With HSE, we obtain for NbO [Pm-3m] (+6.75% shear strain between [001] and [110]) an average DOS within approximately ±0.2 eV of the Fermi level of 0.244 states/eV per atom, an E(ε) − E(0) of 23.47 meV atom⁻¹ and a shear stress component of 9.081 GPa.